Computed values

[DD-RSH-CAM] 2H-MoTe2, substitutional barium impurity at the molybdenum site (remark: this charge state isn't settled): r_min(Ba–Te), charge state q = 0 = 3.10 Å, Ba displacement from the ideal lattice site, charge state 0 = 0.11 Å, r_min(Ba–Te), charge state q = -1 = 3.09 Å, Ba displacement from the ideal lattice site, charge state -1 = 0.10 Å, r_min(Ba–Te), charge state q = -2 = 3.09 Å, Ba displacement from the ideal lattice site, charge state -2 = 0.06 Å